DFT results

compound	case	functional	anharmonic fundamental wavenumber (along this mode alone) [cm-1]	anharmonic first-overtone wavenumber [cm-1]	anharmonic fundamental wavenumber (with D in place of both H) [cm-1]	anharmonic H/D wavenumber ratio	anharmonic change of the wavenumber (from the harmonic one) [%]
CuAu-I ordered InGaAs2	H–H defect pair (H_i–H_i), In and Ga in alternate (001) planes (the real alloy is mostly random), charge 0, Cs symmetry, local vibrational mode: the highest of 4, mainly a stretch of H-H	r²SCAN	3903	7501	2822	1.383	-6.9